Calculated properties

HfO₂ in the polar orthorhombic Pca2_1 phase, (111) film at +3% biaxial strain, single domain, axis 1 the long one and 3 along the polarization as counted from fluorite; LDA (remark: not checked against measurements); piezoelectric tensor element e33 -1.54 C m⁻²; piezoelectric tensor element e31 -2.55 C m⁻²; piezoelectric tensor element e32 -1.72 C m⁻²; piezoelectric tensor element e15 -0.42 C m⁻²; piezoelectric tensor element e24 0.78 C m⁻²
wurtzite GaN co-doped with Ca (16.7% of cation sites) and Hf (16.7% of cation sites), (0001) film at -2% biaxial strain, one quasi-random Ga32Ca8Hf8N48 cell, single domain; LDA (remark: not checked against measurements); piezoelectric tensor element e33 0.92 C m⁻²; piezoelectric tensor element e31 -0.70 C m⁻²; piezoelectric tensor element e15 -0.47 C m⁻²; piezoelectric modulus e31,f of a laterally clamped film -1.13 C m⁻²